First-principles data

bond scission in SiCl3I* yielding SiCl3* + I* on Si-terminated HfSi(210) (axes chosen so that b < c < a) was studied in rev-vdW-DF2 (remark: this method missed its lab check; the barrier may be too low, as DFT didn't follow the whole path; it probably has a faster way to split), where its apparent activation energy relative to the gas-phase reactant equals -2.02 eV.
A neutral Bi atom on Si's site in 2×1-reconstructed silicon (001) surface passivated with hydrogen (A_cell = 2.36 nm²) was studied in r2SCAN+rVV10 (remark: its k-points omit Γ, so the gap may be too wide), where its highest occupied level of the slab (with Bi in the top atomic layer, without that site's H, relative to vacuum) equals -4.98 eV and its lowest unoccupied level of the slab (with Bi in the top atomic layer, without that site's H, relative to vacuum) equals -3.62 eV.
gaseous VO2 (name: vanadium dioxide) was studied in ωB97X-D3(BJ), where its V Hirshfeld charge equals 0.81 e, its Hirshfeld charge q(O) per atom equals -0.41 e, its Hirshfeld atomic spin population of vanadium equals 1.02 and its Hirshfeld spin on each O equals -0.01.
Within HISS, interstitial oxygen in amorphous InGaZnO4 (site relaxing to a peroxide at q = 0, with O–Ga = 1.84 Å and O–In = 2.18 Å on one O, O–Zn = 1.98 and 2.02 Å on the other) (remark: a learned potential made the glass; not checked against measurements, and a related check on crystals missed; a single hole may be bound too weakly; one site in one model) is found to have a U_eff of -0.87 eV.